the reaction TiI3* → TiI2* + I* on Si-terminated C49-TiSi2(021) (axes a < c < b) by RPBE//rev-vdW-DF2 (remark: this method puts whole depositions too far uphill) -> reaction energy (each species adsorbed separately) -0.57 eV
clean (100)-oriented TiN surface, reaction [C2H2N3]* + Ru(tmm)(CO)3 → [C2H2N3]Ru(tmm)(CO)2* + CO (Ru(tmm)(CO)3 = tricarbonyl(trimethylenemethane)ruthenium) at a full inhibitor layer of 1,2,4-triazole (bound by triazole → C2H2N3* + ½ H2; 5.6 per nm²), 1.78 nm² cell by r²SCAN+rVV10 (remark: not checked against measurements) -> reaction energy (from the separated reactants to the adsorbed products) 0.17 eV, reaction energy (from the separated reactants to the separated products) 0.44 eV
the reaction CCHOH* → CCHO* + H* on Ru(0001) by r²SCAN+rVV10//rev-vdW-DF2 (remark: not checked against measurements) -> reaction energy (each species adsorbed separately) -0.24 eV
the reaction OH* → H* + O* on Ir(111) precovered with 5.8 O per nm², 1.03 nm² cell by rev-vdW-DF2 (remark: not checked against measurements) -> reaction energy (each species adsorbed separately) 0.18 eV
amorphous SiO2, reaction Si-O + H2O → Si-OH + H-O of one molecule with one Si-O bond, at one 1.63 Å bond picked as typical, with the attacked Si bonded to 4 O, and the leaving O to 2 Si at an angle of 126° to the bond by r²SCAN+rVV10 (remark: this method missed its lab check on reaction energies; a learned potential made the glass) -> reaction energy (from the free gas and the empty glass, negative if favourable) 0.54 eV
H-terminated Si0.5Ge0.5(100)-(2×1) (one H per dimer atom), reaction Ge-H* + BuSH → Ge-SBu* + H2 (BuSH = butanethiol), 1.22 nm² cell by HSE06-D3(BJ)//r²SCAN+rVV10 (remark: not checked against measurements; one random arrangement of the alloy) -> reaction energy (from the separated reactants to the adsorbed products) -0.69 eV, reaction energy (from the separated reactants to the separated products) -0.63 eV, desorption energy of the gaseous product 0.05 eV
a-Si3N4 slab terminated by NH2 (4.3 nm⁻²) and NH (4.3 nm⁻²), reaction [C5H7O2]* + HfCp2Cl2 → Cl* + [C5H7O2]Hf(C5H5)2Cl (HfCp2Cl2 = dichlorobis(cyclopentadienyl)hafnium) at a full inhibitor layer of acetylacetone (enol) (bound by Hacac + NH2* → C5H7O2* + NH3; 3.4 per nm²), less one molecule per cell,, 1.16 nm² cell by rev-vdW-DF2//r²SCAN+rVV10 (remark: not checked against measurements; a spectator ligand has slipped on or left its metal; its edge-sharing tetrahedra may be unusually reactive; one patch of a glass that a learned potential made; the slab has a lower form) -> reaction energy (from the separated reactants to the adsorbed products) -0.36 eV
reaction Al(EtCp)(CH3)2* → Al(EtCp)(CH3)* + CH3* on Al-terminated RuAl(100) by RPBE//rev-vdW-DF2 (remark: this method puts whole depositions too far uphill) -> reaction energy (each species adsorbed separately) 0.12 eV
bare Mo(110), reaction [C6H17N2Si]* + Mo(cht)(CO)3 → [C6H17N2Si]Mo(cht)(CO)2* + CO (Mo(cht)(CO)3 = tricarbonyl(cycloheptatriene)molybdenum) at a full inhibitor layer of bis(dimethylamino)dimethylsilane (bound by SiMe2(NMe2)2 → SiC6H17N2* + ½ H2; 2.0 per nm²), 1.54 nm² cell by optB88-vdW//r²SCAN+rVV10 (remark: not checked against measurements) -> reaction energy (from the separated reactants to the adsorbed products) 0.60 eV, reaction energy (from the separated reactants to the separated products) 0.80 eV
a-HfO2 slab with 6.7 surface OH per nm², reaction [C4H9S]* + Ru(tmm)(CO)3 → [C4H9S]Ru(tmm)(CO)2* + CO (Ru(tmm)(CO)3 = tricarbonyl(trimethylenemethane)ruthenium) at a full inhibitor layer of butanethiol (bound by BuSH + OH* → C4H9S* + H2O; 3.3 per nm²), 1.19 nm² cell by r²SCAN+rVV10 (remark: not checked against measurements; one patch of a glass that a learned potential made) -> reaction energy (from the separated reactants to the adsorbed products) 0.32 eV, reaction energy (from the separated reactants to the separated products) 0.33 eV
the reaction Al(N(CH3)2)* + H* → Al* + HN(CH3)2* on Al/Rh-terminated RhAl(110) by optB88-vdW//rev-vdW-DF2 (remark: this method puts whole depositions too far uphill) -> reaction energy (each species adsorbed separately) 0.69 eV
Si(111) capped by a monolayer of H, one on each topmost Si, etch step F2(g) → F (on a further H) + F (on a further Si), with the surface's Si-H parted, which frees HF (the first reaction of F2 near the Si-H end group's bond of (*Si)3SiH), 1.15 nm² cell by RPBE//r²SCAN+rVV10 (remark: not checked against measurements) -> reaction energy (from the separated reactants to the product) -6.22 eV